* molybdenum monophosphide (P-6m2, hexagonal), Rh_i defect: PBEsol on r²SCAN geometries (remark: not checked against measurements) Rh defect formation energy (reference: elemental bulk Rh) 4.63 eV
* amorphous indium gallium oxide with an atomic In:Ga ratio of 1:5, Ga atom (bonded to 4 O; 2.74 Å from the defect) at interstitial H (charge -1; as H on metal; nearest metals In at 1.7 Å, Ga at 2.3 Å, Ga at 2.7 Å, Ga at 2.9 Å and Ga at 3.0 Å): LAK on r²SCAN geometries (remark: such values missed their lab check; a learned potential made the glass; usually not the lowest form at this charge; includes a lasting rearrangement of the glass) ⁷¹Ga C_Q 11.6 MHz
* α-cristobalite SiO2(101) with 4.9 single silanols per nm², etch step (*CH2)SiF3 + HF(g) → *CH3 + SiF4(g) (HF breaking the last Si-C back bond), 1.63 nm² cell: r²SCAN+rVV10 calculated pre-reaction bandgap of the thin slab with surface states 6.72 eV, calculated energy gap E_g of the thin slab with its surface states at the transition state 6.75 eV, calculated E_g (thin slab with surface states, after the step, any gaseous product desorbed) 6.63 eV
* the reaction HCOOH* → COOH* + H* on Ir(211) precovered with 1.6 (EtCp) per nm², 1.82 nm² cell: harmonic transition-state theory on RPBE//rev-vdW-DF2 (remark: any barrier to entering the layer is left out) log10 of the reactive uptake coefficient at 300 °C, excluding site blocking by the layer -3.9
* monoclinic ZrO2 (P21/c), Al on Zr's site next to a vacancy of O, charge 0, spin 1/2, on the O site with 3 Zr at a mean 2.09 Å, about C1 symmetry, nucleus: Zr with 6 O at 2.04 to 2.26 Å, with the most spin: DD-PBE0 on HSE06 geometries (remark: hardly checked against measurements for such a metal; much of the isotropic part may be the PAW potential's error; the isotropic part is numerically unsure by about 3 MHz; the orbital term is left out, and may be large; the isotropic part lacks core polarization) ⁹¹Zr Fermi contact term A_iso -94.4 MHz
* antipolar Pbca-HfO2 with 6.25% of the host cations replaced by neodymium and 1.56% of the oxygen sites left vacant to compensate, in-plane cell vectors of the polar phase's (111) plane scaled by 0% biaxial strain, own orientation of lowest energy, one special quasi-random Hf30Nd2O63 cell: r²SCAN+rVV10 V per cation 33.46 Å³, mean in-plane stress (tensile positive) 0.1 GPa
* Ag segregated at the Σ9 (114)[1-10] symmetric tilt grain boundary in fcc Rh, solute on the Rh site 3.4 Å away from the interface plane, boundary area of 1.23 nm² per solute atom: DFT-r2SCAN (remark: this method missed its lab check) E_seg vs. substitutional solute in bulk Rh (E_seg < 0: segregation favored) -0.11 eV
* reaction AlH3(N(CH3)3)* → AlH2(N(CH3)3)* + H* on Al-terminated Al3Ti(110) precovered with 7.1 CH3 per nm², slab area 1.4 × 10⁻¹⁴ cm² per cell: harmonic transition-state theory on rev-vdW-DF2 (remark: this method missed its lab check on clean surfaces' barriers; an adsorbed state may be short-lived; the layer has a lower arrangement that the search missed; the layer rearranges into a higher form than its reference, and a lower one may exist; the search may have missed a lower arrangement of the layer; the layer is metastable; may be too fast, as any rise to the separated fragments isn't counted) log10(k_f/s⁻¹) at 200 °C 10.0, log10(k_f/s⁻¹) at 300 °C 10.5, log10(k_f/s⁻¹) at 400 °C 10.9
* initially unpassivated silicon (111), 2×2 adatom model with rest atoms, after adsorbing 7.8 iodine atoms per nm², reaction 1/2 I2(g) → I(surface), periodic surface cell, 1.53 nm² in area: HSE06//r²SCAN+rVV10 (remark: r2SCAN+rVV10 missed its lab check on metals; a rebuilt layer, which a real surface needn't reach) avg. reaction energy, zero to current coverage -1.46 eV, coverage-averaged reaction energy, 5.2 nm⁻² → this coverage -0.86 eV
* H2O adsorbed on Si-terminated MnP-type RhSi(011) (axes b < a < c) precovered with 12.6 Si per nm², slab area 1.58 × 10⁻¹⁴ cm² per cell: RPBE//rev-vdW-DF2 (remark: the same calculation in rev-vdW-DF2 missed its lab check on clean surfaces; the surface itself rearranges; the layer rearranges into a higher form than its reference, and a lower one may exist; the search may have missed a lower arrangement of the layer) adsorption energy, with more negative values meaning stronger binding 0.04 eV, coverage-induced change in adsorption energy from the clean surface (positive if weaker) 0.30 eV
* BCl3 on a fluorinated rutile GeO2(110) slab with 5.6 terminal and 5.6 bridging F per square nanometre, coverage 0.93 × 10¹⁴ cm⁻², molecular state: r²SCAN+rVV10 (remark: at best metastable, as a reacted form is lower in r2SCAN+rVV10) closest nonbonded contact between adsorbate B and surface F 2.84 Å, largest B-Cl bond length change upon adsorption 0.005 Å
* amorphous Al2O3 on amorphous InGaZnO4, model's 2 O atoms bonded to three Al and one Ga in the amorphous Al2O3 in a stack: PBEsol on HSE06 geometries (remark: atoms' shifts narrowly missed their lab check; one small model of the interface) ⟨ΔE_B⟩ of O 1s (initial state, zero at the mean line inside the amorphous Al2O3) 1.12 eV, minimum initial-state O 1s core-level shift relative to the mean line inside the amorphous Al2O3 0.89 eV, highest initial-state contribution to the oxygen 1s binding-energy shift relative to the mean line inside the a-Al2O3 1.36 eV
* cubic SrTiO3 (Pm-3m) with H on 1.23% of the O sites (6.2×10²⁰ cm⁻³), periodic array of neutral dopants, at the undoped r2SCAN lattice, no spin-orbit coupling: LAK on r²SCAN geometries (remark: not checked against measurements) energy of the lowest VBM-derived level in the doped crystal relative to the undoped VBM -0.249 eV, spectral weight of the lowest sublevel of the split valence band edge 12 %, change in energy with doping of the next-to-lowest level arising from valence band edge splitting -0.019 eV, VBM spectral weight (second split component from the bottom) 85 %
* Ge(110) with one H on each top Ge atom, etch step (*Ge)(*GeH)2GeBr + Br2(g) → (*Ge)(*GeH)GeBr2 + *GeHBr (Br2 breaking the Ge-Ge chain bond), periodic surface cell, 1.36 nm² in area: RPBE//r²SCAN+rVV10 (remark: not checked against measurements; a ligand bridges two atoms, which the equation doesn't show; other bonds change too) reaction energy from the separated reactants to the product 0.44 eV
* amorphous indium gallium zinc oxide with an atomic ratio of In:Ga:Zn = 3:1:2, In atom (bonded to 5 O; 2.84 Å from the defect) at an O vacancy with one H 4.0 Å away (charge -1; as H on metal; the missing O was bonded to 2 In and 2 Zn; the metals nearest to the vacant site are In at 1.3 Å, In at 1.7 Å, In at 2.8 Å, Zn at 3.8 Å and Ga at 3.8 Å): DFT-r2SCAN (remark: not checked against measurements; a learned potential made the glass; metals trap two of the electrons, and in HSE06 such forms are almost never as stable as charge +1; without the cell's charged background, about 0.2 eV higher per unit of positive charge; with the core hole its sign may differ) initial-state In 1s binding energy relative to the average for indium in the defect-free film 0.01 eV, initial-state In 1s core-level binding energy shift relative to the same atom in the defect-free structure 0.03 eV
* hydroxylated α-Al2O3(0001) (15.3 bridging OH/nm²), band of the antisymmetric C-H stretch of CH3 bonded to C (2 modes per cell) at the reacting site after the step O-H* + Ru(EtCp)2 → O-Ru(EtCp)* + EtCpH, computational cell 1.4 nm² in area: DFT-PBEsol (remark: not checked against measurements; the product may have lower forms; rough, from few k-points) total in-plane IR intensity per cell (both components added) 28 km/mol
* S-substituted AlP (F-43m, 3.12% S occupancy on the P site, 7.6×10²⁰ cm⁻³), periodic dopants in the neutral charge state, lattice vectors of the r2SCAN-relaxed undoped host, spin-orbit effects omitted: LAK on r²SCAN geometries (remark: the same calculation in HSE06 missed its lab check) calculated dopant-induced band-gap change ΔE_g between host-derived band edges 0.018 eV
* hydroxylated wz-ZnO(0001) with 5.6 bridging OH per nm², reaction O-ZnEt* + O → O-ZnO* + Et (ligand's substitution by a radical; following O-H* + ZnEt2 → O-ZnEt* + C2H6; the grafted Zn is bonded to one O and one OH of the surface), slab model with a 1.08 nm² lateral cell: rev-vdW-DF2//r²SCAN+rVV10 (remark: not checked against measurements; charge probably enters the slab's conduction band, so it's sensitive to the k-mesh and method; its electronic state is in doubt; no saddle was found; other bonds change too; the polar slab has an unscreened field; the surface has already gained unpaired spins) activation barrier relative to the adsorbed state 0.71 eV, ΔE‡_overall, largest rise from any state to a subsequent one, desorption step included 0.71 eV
* bilayer of GaSe-type Ga2SSe (S-Ga-Ga-Se from the bottom) on PtSe2 in AbC BccB stacking, sites labeled bottom to top, uppercase for anions and lowercase for cations, strained to the same lattice parameter: DFT (LDA) (remark: not checked against measurements) VBM relative to the vacuum level above -5.413 eV, E_CBM w.r.t. the vacuum above the top surface -4.198 eV
* the reaction Ni(tmeda)Cl2* → Ni(tmeda)Cl* + Cl* on Ni/Si-terminated NiSi(111) precovered with 5.2 Cl per nm², 1.54 nm² cell, tmeda: tetramethylethylenediamine: optB88-vdW//rev-vdW-DF2 (remark: the same calculation in rev-vdW-DF2 missed its lab check on clean surfaces' barriers; the layer rearranges into a higher form than its reference, and a lower one may exist; the search may have missed a lower arrangement of the layer; it binds differently on the clean surface) transition-state destabilisation relative to the clean surface, both energies referenced to the gas (positive = less stable) 0.87 eV
* Ga3AlP4 (P-43m, cubic), Si_i defect, ordered alloy: DFT-r2SCAN (remark: the guest may have taken a host atom's site) Q_Bader(Si), q = +4 2.01 e, Q_Bader(Si), q = 0 -0.28 e, Q_Bader(Si), q = -2 -0.71 e
* clean Au(111) surface with adsorbed CH3CO2H, coverage 0.86 × 10¹⁴ cm⁻², molecular state: vdW-DF2 (remark: the same calculation in r2SCAN+rVV10 missed its lab check; the real surface's reconstruction is left out) E_ad (negative values indicate attraction to the surface) -0.33 eV
* H interstitial in an amorphous In-Sn mixed oxide (In:Sn = 9:1 by moles of metal), simulation cell of 153 atoms, sample ID 6: DD-PBE0 (remark: a learned potential made the glass; not checked against measurements) +1/-1 charge-state transition level measured downward from the CBM (each charge at its preferred site, non-hydride configurations excluded at -1) -1.30 eV, trap depth below E_C of the (+1/-1) level, with the energetically preferred site taken for each charge -0.81 eV
* bare Mo(110), Pt atom (bonded to 4 C, and to 4 Mo of the surface) of intact adsorbed Pt(MeCp)Me3, coverage 0.89 per nm²: r²SCAN ΔSCF on r²SCAN+rVV10 geometries (remark: its lab check passed, but had no case like this; partly dissociated, with a bond stretched by over 18%; its calibration, in a metal, may not carry over; less sure for a transition metal in a compound) Pt 4f7/2 core-level binding energy relative to E_F (calibrated against one experimental peak) 72.90 eV
* aqueous-phase rupture of the Sn–O linkage by HF in a tin-oxo photoresist modeled as the cluster Sn(CH3)2(OH)-OSn(OH)2CH3, microsolvated by 3 extra waters, 1 mol/L etchant, metal binds the entering ligand first: ωB97M-V/C-PCM//B3LYP-D4 (remark: this method missed its lab check; the metal has fewer neighbors than in many solids, so may react far more easily than its film; the metal may hold too few waters; ωB97M-V's barriers on metals are below measured ones; forms with a further bridge, which can be much lower, were left out) Gibbs energy of activation at 25 °C taken as the largest increase from the reactants or any preceding minimum 34.7 kJ/mol, log10(k_Eyring/s⁻¹) per bond at 25 °C with 1 mol/L etchant 6.7
* amorphous indium zinc oxide with an atomic In:Zn ratio of 2:1, O atom (of a hydroxyl; neighbours Zn at 1.99 Å (which has 4 O), In at 2.15 Å (5 O), Zn at 2.32 Å (5 O); H at 0.987 Å; 0.99 Å from the defect) at interstitial H (charge +1; as a hydroxyl; nearest metals Zn at 2.3 Å, Zn at 2.4 Å, In at 2.7 Å, Zn at 2.9 Å and In at 2.9 Å): DFT-r2SCAN (remark: such values missed their lab check; a learned potential made the glass) ¹⁷O C_Q -3.92 MHz, η_Q 0.69
* reaction [Te(C4H3O6)(OH)4]⁻(aq) ⇌ [Te(C4H2O6)(OH)4]²⁻(aq) + H⁺(aq), ligand, in any protonation state: L-tartrate: ωB97M-V/C-PCM//B3LYP-D4 with no outer waters and a literature proton hydration energy (remark: the same calculation in ωB97M-V/SMD missed its lab check) acid dissociation constant (pKa) at 25 °C 2.1
* amorphous Si2N2O network, reaction Si-O + H2S → Si-SH + H-O of one molecule with one Si-O bond, lowest of all such bonds tested: rev-vdW-DF2 on r²SCAN+rVV10 geometries (remark: the same calculation in r2SCAN+rVV10 missed its lab check on reaction energies; a learned potential made the glass; the attacked bond doesn't fully break) net reaction energy E_rxn (reference: molecule in vacuum and empty glass matrix, negative values favorable) 0.01 eV
* gas-phase ligand exchange Sc(acac)3 + AlH3 → ScH(acac)2 + AlH2(acac), acac: acetylacetonate: PW6B95-D3(BJ) on a saddle from the learned potential OrbMol-v2 (remark: not checked against measurements; DFT didn't confirm this saddle) electronic energy of the singlet transition state relative to the separated reactants -48.3 kJ/mol
* amorphous In-Ga-Zn oxide (In:Ga:Zn = 3:2:1), O atom (bonded to 1 In, 1 Ga and 2 Zn; 3.67 Å from the defect) at interstitial H (charge +1; as a hydroxyl; nearest metals Ga at 2.2 Å, Ga at 2.4 Å, Zn at 2.5 Å, In at 3.0 Å and In at 3.0 Å): LAK on r²SCAN geometries (remark: such values missed their lab check; a learned potential made the glass; the sign means little, as η is near 1) ¹⁷O C_Q 2.00 MHz
* (0001) surface of β-Si3N4 bearing 6.0 NH2 and 6.0 NH per square nanometer, band of the antisymmetric N-H stretch of weakly hydrogen-bonded NH2 bonded to Si (7 modes per cell) at the reacting site before the step N-H* + HfI4 → N-HfI3* + HI, computational cell 1.5 nm² in area: DFT-PBEsol average bond length for the stretching mode 1.023 Å
* 3C-SiC (F-43m), Br on C's site, charge +1, no free-carrier scattering, 1e20 defects/cm³: PBEsol (partly with r²SCAN force constants) + T-matrix and Boltzmann transport (remark: the same calculation in r2SCAN missed its lab check on dopants that give free carriers; from a small supercell, whose images affect the defect strongly) average phonon-defect scattering rate at 2 THz due to the mass difference only 0.53 ns⁻¹, average phonon-defect scattering rate at 3 THz due to the mass difference only 3.7 ns⁻¹, average phonon-defect scattering rate at 4 THz due to the mass difference only 21 ns⁻¹, average phonon-defect scattering rate at 6 THz due to the mass difference only 260 ns⁻¹, average phonon-defect scattering rate at 8 THz due to the mass difference only 89 ns⁻¹, average phonon-defect scattering rate at 12 THz due to the mass difference only 71 ns⁻¹